{"compound": "dried a-SiO2 substrate with strained Si exposed at the surface and free OH at 1.4 groups/nm²", "system": "bis(ethylcyclopentadienyl)ruthenium adsorbed on a full inhibitor layer of aniline (bound by aniline → C6H6N* + H*; 1.4 per nm²), surface cell area 1.45 nm²", "method": "transition-state theory on ωB97M-V//r²SCAN+rVV10", "remark": "not checked against measurements; one patch of a glass that a learned potential made; the slab has a lower form; with estimated vibrations", "Arrhenius activation energy Ea,des for desorption of the intact molecule, T = 250 °C [eV]": 0.97, "150 °C rate constant for desorption as the intact molecule, as log10(k/s⁻¹)": 6.6, "250 °C rate constant for desorption as the intact molecule, as log10(k/s⁻¹)": 8.9, "350 °C rate constant for desorption as the intact molecule, as log10(k/s⁻¹)": 10.4}
{"compound": "amorphous HfO2 with 6.7 OH per nm²", "system": "H2O adsorbed on a full inhibitor layer of trimethoxy(phenyl)silane (bound by SiPh(OMe)3 + H* → SiC8H11O2* + CH4O; 2.5 per nm²), 1.19 nm² cell, gas at 10 Pa", "method": "transition-state theory on ωB97M-V//r²SCAN+rVV10", "remark": "r2SCAN+rVV10 missed its lab check on layers' densities and losses; one patch of a glass that a learned potential made", "log10 of the equilibrium fractional coverage of the molecular (non-dissociated) precursor state at 250 °C, ignoring its reactions": -5.0}
{"compound": "bare TiN(100)", "system": "reaction NiCp2 → Ni(C5H5)* + C5H5* (NiCp2 = bis(cyclopentadienyl)nickel) at a full inhibitor layer of butanethiol (bound by BuSH → C4H9S* + ½ H2; 5.6 per nm²), less one molecule per cell,, 1.78 nm² cell, gas at 10 Pa", "method": "transition-state theory on optB88-vdW//r²SCAN+rVV10", "remark": "not checked against measurements; from a constrained structure, not a true saddle; the inhibitors move aside, over an unknown barrier; the reference layer relaxed to a lower form; with estimated vibrations", "log10[k(250 °C)/s⁻¹] for the adsorbed precursor state reacting": -28.3}
{"compound": "W(110), with half a layer of O in threefold hollows (2×1)", "system": "MoO2Cl2 adsorbed, 1.13 nm² cell", "method": "rev-vdW-DF2//r²SCAN+rVV10", "remark": "not checked against measurements; a bond of the adsorbed molecule is much longer than in the gas", "energy of molecular adsorption, with negative values meaning bound [eV]": -2.07}